First-principles data

Task: estimate the PBEsol result for rhombohedral Mg3ZnGe2O8 (R-3m).
Answer: mean electronic relative permittivity 3.746, long-wavelength refractive index (mean over directions) 1.935 and birefringence (extraordinary less ordinary index) -0.042

Q: What does r2SCAN give for monoclinic CsRbLi4Cl6 (C2/m)?
A: The mean electronic relative permittivity is 2.568 and the long-wavelength refractive index (mean over directions) is 1.603.

Q: What does EV93 give for rhombohedral CaSc2B2O7 (R32) (at 2 GPa)?
A: The mean electronic relative permittivity is 2.764, the long-wavelength refractive index (mean over directions) is 1.663 and the birefringence (extraordinary less ordinary index) is 0.014.

Task: estimate the PBEsol result for orthorhombic SrPb4S5 (Immm) (remark: doubtful).
Answer: mean electronic relative permittivity 13.15 and long-wavelength refractive index (mean over directions) 3.626

Task: estimate the PBEsol result for triclinic Mg2Au4Se3S5 (P1) (remark: doubtful).
Answer: mean electronic relative permittivity 14.85 and long-wavelength refractive index (mean over directions) 3.853

Q: What does r2SCAN+D3(BJ)-ATM give for monoclinic Sr2HfPtO6 (C2/m) ((001) biaxial strain, ε_∥ = +3%, ε_⊥ = 0)?
A: The mean electronic relative permittivity is 5.229 and the long-wavelength refractive index (mean over directions) is 2.287.

Experiment gives ScF3 (Pm-3m) a refractive index of 1.401 (at 589 nm, only one index listed).
Q: What does r2SCAN give for trigonal ScF3 (P-3m1)?
A: The mean electronic relative permittivity is 2.634, the long-wavelength refractive index (mean over directions) is 1.623 and the birefringence (extraordinary less ordinary index) is 0.006.

Q: What does r2SCAN give for monoclinic BaZrAsPO8 (Cm) ((001)-plane biaxial strain: -0.8%)?
A: The mean electronic relative permittivity is 3.007 and the long-wavelength refractive index (mean over directions) is 1.734.